First-principles data

LaPtIn [P6̄2m, #189], r2SCAN-optimized geometry | r²SCAN | ⟨vF⟩: 4.09 ×10⁵ m/s
CaSn [Cmcm, #63], r2SCAN cell and atomic positions, with b > a > c | HSE | ⟨vF⟩: 6.32 ×10⁵ m/s
Ca2Hg [Pnma], r2SCAN structure, axes b < a < c | LAK | ⟨vF⟩: 4.12 ×10⁵ m/s
PdTeI [P4₂/mmc, #131], r2SCAN-optimized geometry | r²SCAN + SOC (remark: without dispersion, so weakly bound layers or chains may lie too far apart) | ⟨vF⟩: 8.20 ×10⁵ m/s
Rh2Al9 [P21/c], r2SCAN structure, axes a < b < c | HSE | ⟨vF⟩: 6.96 ×10⁵ m/s
Y₃ReB₇ [Cmcm, #63], r²SCAN geometry, a < c < b setting | HSE | ⟨vF⟩: 3.36 ×10⁵ m/s
SrPt₃Al₂ [P6/mmm, #191], r2SCAN-optimized geometry | r²SCAN + SOC | ⟨vF⟩: 9.90 ×10⁵ m/s
HfIrSn [P6̄2m, #189], r2SCAN-optimized geometry | GGA-PBEsol | ⟨vF⟩: 6.18 ×10⁵ m/s